crystal; case; method; remark; result
amorphous InGaZnO4 with 6.9 OH per nm²; "surface O atom (bonded to Ga and In, and to Al of the adsorbate; 1.2 Å below the adsorbate-free surface's top heavy atom) beside the adsorbed product of the step O-AlEt2* + H2O → O-AlEt(OH)* + C2H6 (earlier: AlEt3 monomer binds at O-H and loses Et as C2H6), coverage 0.86 per nm²"; r2SCAN+rVV10; "one small patch, and a learned potential made the glass; the surface is metastable, as it has a lower form; the product may have lower forms"; "d(O–Ga) 1.82 Å; d(O–In) 2.12 Å; O–Al bond length to the adsorbate 1.81 Å"
GeSe glass; reaction Ge-Se + H2O → Ge-OH + H-Se of one molecule with one Ge-Se bond, for one 2.52 Å Ge–Se bond chosen for its low-energy transition state, attacked Ge coordinated by 3 Se, leaving Se by 2 Ge, Ge–Se–Ge angle 89°; PBE0-D3(BJ) on r2SCAN+rVV10 geometries; "barely checked against measurements; a learned potential made the glass; probably about 0.2 eV too low, to judge by coupled cluster on molecules; the attacked bond doesn't fully break; a higher saddle may lie on the way"; "saddle-point energy (isolated molecule + pristine glass taken as zero) 0.60 eV; E_TS − E(lowest state of the molecule beside the bond) 0.97 eV"